Computed values

[rev-vdW-DF2] TaNb2W3Al2 (C2) (remark: doubtful: it includes the strain energy of another functional's geometry): energy of mixing from Ta3W3Al2 and Nb3W3Al2 in the R32 structure = 0.430 meV/atom